[PBEsol+DMFT] Sn₂AuNi₂ (P3m1, trigonal), at 12 GPa: largest lasting magnetic moment of any d shell in the paramagnetic regime = 0.051 μB, maximum short-time (τ = 0) d-shell moment = 0.938 μB, QP mass enhancement = 1.164
[PBEsol+DMFT] Cs2KMoI6 (Fm-3m): largest lasting magnetic moment of any d shell in the paramagnetic regime = 2.929 μB, maximum short-time (τ = 0) d-shell moment = 3.147 μB
[PBEsol+DMFT] WV₄Ti (F-43m, cubic): largest lasting magnetic moment of any d shell in the paramagnetic regime = 0.208 μB, maximum short-time (τ = 0) d-shell moment = 1.871 μB, QP mass enhancement = 1.182
[PBEsol+DMFT] BiHfTi₂ (P4/mmm, tetragonal): largest lasting magnetic moment of any d shell in the paramagnetic regime = 0.211 μB, maximum short-time (τ = 0) d-shell moment = 1.677 μB, QP mass enhancement = 1.169
[PBEsol+DMFT] Ag₂Ti₂C (R-3m, rhombohedral): largest lasting magnetic moment of any d shell in the paramagnetic regime = 0.066 μB, maximum short-time (τ = 0) d-shell moment = 1.572 μB, QP mass enhancement = 1.111
[PBEsol+DMFT] SnMoO4 (I41md) (remark: not the ground state): largest lasting magnetic moment of any d shell in the paramagnetic regime = 1.750 μB, maximum short-time (τ = 0) d-shell moment = 2.159 μB
[PBEsol+DMFT] Fe₅Nb (F-43m, cubic), at 6 GPa: largest lasting magnetic moment of any d shell in the paramagnetic regime = 2.325 μB, maximum short-time (τ = 0) d-shell moment = 2.657 μB
[PBEsol+DMFT] CuAl2-type Ta2Ni (I4/mcm), +1.5% biaxial strain in the (001) plane: largest lasting magnetic moment of any d shell in the paramagnetic regime = 0.028 μB, maximum short-time (τ = 0) d-shell moment = 1.083 μB, QP mass enhancement = 1.055
[PBEsol+DMFT] GaTi₂N MAX phase: largest lasting magnetic moment of any d shell in the paramagnetic regime = 0.087 μB, maximum short-time (τ = 0) d-shell moment = 1.547 μB, QP mass enhancement = 1.169
[PBEsol+DMFT] RuNbTa₂ (Fm-3m, cubic): largest lasting magnetic moment of any d shell in the paramagnetic regime = 0.110 μB, maximum short-time (τ = 0) d-shell moment = 1.706 μB, QP mass enhancement = 1.085
[PBEsol+DMFT] GaNb (Cmcm, orthorhombic): largest lasting magnetic moment of any d shell in the paramagnetic regime = 0.083 μB, maximum short-time (τ = 0) d-shell moment = 1.731 μB, QP mass enhancement = 1.106
[PBEsol+DMFT] ordered Mo₀.₅W₁.₅Ta (Amm2, orthorhombic): largest lasting magnetic moment of any d shell in the paramagnetic regime = 0.054 μB, maximum short-time (τ = 0) d-shell moment = 1.719 μB, QP mass enhancement = 1.018
[PBEsol+DMFT] NiSnO3 (R-3), -1.5% uniaxial strain along [11-20]: largest lasting magnetic moment of any d shell in the paramagnetic regime = 1.889 μB, maximum short-time (τ = 0) d-shell moment = 1.920 μB
[PBEsol+DMFT] Ti₂HfN (Cmmm, orthorhombic): largest lasting magnetic moment of any d shell in the paramagnetic regime = 0.077 μB, maximum short-time (τ = 0) d-shell moment = 1.572 μB, QP mass enhancement = 1.120
[PBEsol+DMFT] Nb₃W₅ (Pm, monoclinic): largest lasting magnetic moment of any d shell in the paramagnetic regime = 0.103 μB, maximum short-time (τ = 0) d-shell moment = 1.723 μB, QP mass enhancement = 1.039
[PBEsol+DMFT] Pd₂Te (P6₃/mmc, hexagonal): largest lasting magnetic moment of any d shell in the paramagnetic regime = 0.030 μB, maximum short-time (τ = 0) d-shell moment = 0.709 μB, QP mass enhancement = 1.044